| compound | symmetry | case | method | computed E$_{gap}$ [eV] |
|---|---|---|---|---|
| Cd6Se5Te | R3 | +2% uniaxial strain along [0001] | PBE0@PBE | 2.11 |